Computed values

DFT-r2SCAN predicts that recoil-free γ-ray resonance absorption by gold-197 in Sr3Ag3Au (No. 12) has a quadrupole splitting (Au) of 1.80 mm/s, a field gradient Vzz (Au) of 16.5 ×10²¹ V/m² and a field gradient's asymmetry (Au) of 0.39.
DFT-r2SCAN gives recoil-free γ-ray resonance absorption by iridium-193 in Ti3Ir4In (No. 123) a quadrupole splitting (Ir) of 1.52 mm/s, a field gradient Vzz (Ir) of 8.67 ×10²¹ V/m² and a field gradient's asymmetry (Ir) of 0.93.
DFT-r2SCAN predicts that the 197Au Mössbauer spectrum of BaAgAu2Si (P4/mmm) has a quadrupole splitting (Au) of -3.51 mm/s, a field gradient Vzz (Au) of -32.9 ×10²¹ V/m² and a field gradient's asymmetry (Au) of 0.18.
DFT-r2SCAN gives recoil-free γ-ray resonance absorption by iridium-193 in Ni3Ir (No. 194) a quadrupole splitting (Ir) of 0.16 mm/s, a field gradient Vzz (Ir) of 1.04 ×10²¹ V/m² and a field gradient's asymmetry (Ir) of 0.00.
DFT-r2SCAN gives recoil-free γ-ray resonance absorption by gold-197 in ScAuIn2 (No. 139) a quadrupole splitting (Au) of -0.40 mm/s, a field gradient Vzz (Au) of -3.78 ×10²¹ V/m² and a field gradient's asymmetry (Au) of 0.00.
DFT-r2SCAN gives the 197Au Mössbauer spectrum of Mg3CuAu2 (Cmmm) a quadrupole splitting (Au) of 0.33 mm/s, a field gradient Vzz (Au) of 3.14 ×10²¹ V/m² and a field gradient's asymmetry (Au) of 0.01.
r²SCAN+rVV10 gives recoil-free γ-ray resonance absorption by gold-197 in TlHgAuS2 (No. 13) a quadrupole splitting (Au) of -5.83 mm/s, a field gradient Vzz (Au) of -54.8 ×10²¹ V/m² and a field gradient's asymmetry (Au) of 0.12.
DFT-r2SCAN gives recoil-free γ-ray resonance absorption by iridium-193 in La7Ir3 (No. 186) a quadrupole splitting (Ir) of -4.14 mm/s, a field gradient Vzz (Ir) of -23.9 ×10²¹ V/m² and a field gradient's asymmetry (Ir) of 0.89.
r²SCAN+rVV10 predicts that recoil-free γ-ray resonance absorption by gold-197 in AgAu3S2 (No. 166) has a quadrupole splitting (Au) of -5.02 mm/s, a field gradient Vzz (Au) of -47.3 ×10²¹ V/m² and a field gradient's asymmetry (Au) of 0.04.
DFT-r2SCAN predicts that the 193Ir Mössbauer spectrum of Na3Sc2IrO6 (C2/m) has a quadrupole splitting (Ir) of -0.92 mm/s, a field gradient Vzz (Ir) of -5.96 ×10²¹ V/m² and a field gradient's asymmetry (Ir) of 0.04.
DFT-r2SCAN predicts that the 197Au Mössbauer spectrum of Ag2AuSb (I4/mmm) has a quadrupole splitting (Au) of 0.15 mm/s, a field gradient Vzz (Au) of 1.44 ×10²¹ V/m² and a field gradient's asymmetry (Au) of 0.00.
DFT-r2SCAN predicts that the 193Ir Mössbauer spectrum of Ca2IrIn3 (P63/mmc) has a quadrupole splitting (Ir) of -0.61 mm/s, a field gradient Vzz (Ir) of -3.94 ×10²¹ V/m² and a field gradient's asymmetry (Ir) of 0.00.
DFT-r2SCAN predicts that recoil-free γ-ray resonance absorption by gold-197 in Cu6AuZn5 (No. 71) has a quadrupole splitting (Au) of 0.44 mm/s, a field gradient Vzz (Au) of 3.95 ×10²¹ V/m² and a field gradient's asymmetry (Au) of 0.51.
DFT-r2SCAN gives recoil-free γ-ray resonance absorption by iridium-193 in Mg3Rh2IrIn3 (No. 189) a quadrupole splitting (Ir) of -0.41 mm/s, a field gradient Vzz (Ir) of -2.67 ×10²¹ V/m² and a field gradient's asymmetry (Ir) of 0.00.
DFT-r2SCAN gives recoil-free γ-ray resonance absorption by iridium-193 in Ir2InB2 (No. 70) a quadrupole splitting (Ir) of 4.95 mm/s, a field gradient Vzz (Ir) of 32.1 ×10²¹ V/m² and a field gradient's asymmetry (Ir) of 0.00.
DFT-r2SCAN predicts that recoil-free γ-ray resonance absorption by iridium-193 in HfIr2Pt (No. 123) has a quadrupole splitting (Ir) of 0.80 mm/s, a field gradient Vzz (Ir) of 5.11 ×10²¹ V/m² and a field gradient's asymmetry (Ir) of 0.34.
DFT-r2SCAN predicts that the 193Ir Mössbauer spectrum of Y3Ir2In3 (P-62m) has a quadrupole splitting (Ir) of 4.47 mm/s, a field gradient Vzz (Ir) of 29.0 ×10²¹ V/m² and a field gradient's asymmetry (Ir) of 0.00.
r²SCAN+rVV10 gives recoil-free γ-ray resonance absorption by gold-197 in Rb4Au6Se3S2 (No. 157) a quadrupole splitting (Au) of -5.19 mm/s, a field gradient Vzz (Au) of -48.9 ×10²¹ V/m² and a field gradient's asymmetry (Au) of 0.10.
DFT-r2SCAN predicts that recoil-free γ-ray resonance absorption by iridium-193 in MgMnIr2 (No. 123) has a quadrupole splitting (Ir) of 0.64 mm/s, a field gradient Vzz (Ir) of 3.93 ×10²¹ V/m² and a field gradient's asymmetry (Ir) of 0.55.
r²SCAN+rVV10 gives recoil-free γ-ray resonance absorption by iridium-193 in CaIrSn (No. 129) a quadrupole splitting (Ir) of 0.35 mm/s, a field gradient Vzz (Ir) of 2.28 ×10²¹ V/m² and a field gradient's asymmetry (Ir) of 0.00.
DFT-r2SCAN predicts that recoil-free γ-ray resonance absorption by gold-197 in LiAuSe (No. 70) has a quadrupole splitting (Au) of -4.71 mm/s, a field gradient Vzz (Au) of -44.1 ×10²¹ V/m² and a field gradient's asymmetry (Au) of 0.20.
DFT-r2SCAN gives recoil-free γ-ray resonance absorption by iridium-193 in MgRuIrO6 (No. 163) a quadrupole splitting (Ir) of 2.95 mm/s, a field gradient Vzz (Ir) of 19.1 ×10²¹ V/m² and a field gradient's asymmetry (Ir) of 0.00.
r²SCAN+rVV10 gives recoil-free γ-ray resonance absorption by iridium-193 in Ba2IrN (No. 122) a quadrupole splitting (Ir) of -8.75 mm/s, a field gradient Vzz (Ir) of -56.7 ×10²¹ V/m² and a field gradient's asymmetry (Ir) of 0.00.
DFT-r2SCAN gives recoil-free γ-ray resonance absorption by iridium-193 in Y2Ru3Ir (No. 194) a quadrupole splitting (Ir) of -2.37 mm/s, a field gradient Vzz (Ir) of -15.3 ×10²¹ V/m² and a field gradient's asymmetry (Ir) of 0.00.
DFT-r2SCAN gives recoil-free γ-ray resonance absorption by iridium-193 in IrAu3Zn6 (No. 11) a quadrupole splitting (Ir) of -0.98 mm/s, a field gradient Vzz (Ir) of -5.73 ×10²¹ V/m² and a field gradient's asymmetry (Ir) of 0.83.
r²SCAN+rVV10 predicts that recoil-free γ-ray resonance absorption by gold-197 in AuAlTe (No. 12) has a quadrupole splitting (Au) of 4.49 mm/s, a field gradient Vzz (Au) of 42.3 ×10²¹ V/m² and a field gradient's asymmetry (Au) of 0.10.
DFT-r2SCAN predicts that the 193Ir Mössbauer spectrum of Ir2MoIn (P4/mmm) has a quadrupole splitting (Ir) of 1.93 mm/s, a field gradient Vzz (Ir) of 12.5 ×10²¹ V/m² and a field gradient's asymmetry (Ir) of 0.00.
DFT-r2SCAN gives recoil-free γ-ray resonance absorption by iridium-193 in Mg2IrPt9 (No. 123) a quadrupole splitting (Ir) of -0.09 mm/s.
r²SCAN+rVV10 gives recoil-free γ-ray resonance absorption by iridium-193 in Rb2IrCl4F2 (No. 12) a quadrupole splitting (Ir) of -6.27 mm/s, a field gradient Vzz (Ir) of -40.5 ×10²¹ V/m² and a field gradient's asymmetry (Ir) of 0.15.
DFT-r2SCAN predicts that recoil-free γ-ray resonance absorption by gold-197 in PdAuZn (No. 107) has a quadrupole splitting (Au) of -0.33 mm/s, a field gradient Vzz (Au) of -3.11 ×10²¹ V/m² and a field gradient's asymmetry (Au) of 0.00.
DFT-r2SCAN gives recoil-free γ-ray resonance absorption by gold-197 in LaMgAuZn2 (No. 44) a quadrupole splitting (Au) of -1.98 mm/s, a field gradient Vzz (Au) of -17.9 ×10²¹ V/m² and a field gradient's asymmetry (Au) of 0.51.
DFT-r2SCAN gives recoil-free γ-ray resonance absorption by gold-197 in Pd3AuB (No. 12) a quadrupole splitting (Au) of 0.77 mm/s, a field gradient Vzz (Au) of 7.23 ×10²¹ V/m² and a field gradient's asymmetry (Au) of 0.00.